Simulation summary

Within LDA, layered perovskite Sr4Ti3O10 (Ruddlesden-Popper type) with Pb occupying 4 of the Sr sites in every 2 formula units (lowest arrangement found, stress-free, space group P1, the ideal Ruddlesden-Popper cell's axes a ≤ b) (remark: the same calculation in r2SCAN+rVV10 missed its lab check; the cell is polar, so this may be a frozen ferroelectric's response) is found to have a soft-mode frequency along the a axis of 112 cm⁻¹, a b-axis soft-mode frequency of 43 cm⁻¹, an ω_soft (E ∥ c) of 43 cm⁻¹, a soft-mode fraction of the ionic dielectric constant along a of 0.50, a relative contribution of the soft mode to the lattice dielectric constant along b of 0.11 and a soft-mode share of the c-axis lattice permittivity of 0.59.